Simulation summary

Ti₅HfC₃ (C2/m), molybdenum incorporated on the hafnium sublattice (MoHf), 1 in 4 by PBEsol -> ΔE_sub 0.0 eV
La2Zn2In3 (P21/m), neutral La vacancy (12-fold site), 28-atom cell, from the pure elements by PET-OMAD-S (machine-learned potential) -> energy of formation 2.9 eV
ZnRb₂Ge (Cmcm), neutral vacant zinc site (VZn), 32-atom cell, from the pure elements by r2SCAN+D3(BJ) -> energy of formation 1.7 eV
post-perovskite calcium iridate, sulfur incorporated on the oxygen sublattice (SO) (4-fold site), 1 in 18 by mBEEF (remark: doubtful: it includes the strain energy of another functional's geometry) -> ΔE_sub 3.4 eV
Au₃Ca₄Sb (I4/mmm) by v2-sregTM -> electronic density of states near the Fermi level (within about 0.4 eV) 0.454 states/eV per atom
Tl₂LaNaI₆ (R3), indium incorporated on the thallium sublattice (InTl) (site 1 of 2), 7.14% In by HSE06 -> cell parameter a 8.573 Å, unit cell dimension c 22.00 Å, average distance from the dopant site to its 6 nearest neighbors 3.522 Å, relative variation of the volume per atom -0.071 %
BiZnTi₆ (Pm-3), germanium incorporated on the bismuth sublattice (GeBi), 1 in 4 by r2SCAN+rVV10 -> electronic density of states near the Fermi level (within about 0.4 eV) 1.252 states/eV per atom
hafnium indium carbide (Hf₂InC) (R3m), (11-20) surface, 9.8 Å film by PBEsol -> electron work function 3.4 eV
AlLa₅Mg₄ (P4/mmm) by BEEF-vdW -> electronic density of states near the Fermi level (within about 0.2 eV) 1.103 states/eV per atom
CuHfP2 (P4/nmm) by r2SCAN+SOC -> ΔEf -0.8 eV atom⁻¹
Ba₂GeNAs (P2₁/m), (010) surface, 6.3 Å film by LDA -> ionization potential (IP) 2.7 eV
Nb3Se2 (I4/mmm) by r2SCAN+D3(BJ) -> ΔEf -0.7 eV atom⁻¹